First-principles data

| Crystal | Space group | Case | Functional | Remark | Result |
|---|---|---|---|---|---|
| Li2Eu | Fd-3m | - | PBEsol | - | magnetic moment per atom 2.55 μB/atom |
| sulphotsumoite (Bi$_3$STe$_2$) | - | - | PBE+D3(BJ) | - | formation energy from the elements -0.23 eV per atom |
| trigonal AlCu$_2$O$_4$Sc | P-3m1, trigonal | - | PBE | without LO-TO splitting | maximum zone-center phonon frequency (no LO-TO splitting) 732 cm-1 |
| cubic BaTiO3 | Pm-3m | -1.2% biaxial strain in the (001) plane | rigid-ion Morse (force field) | - | E$_{strain}$ 2.494 meV per atom; avg. in-plane stress (+ = tension) -2.644 GPa |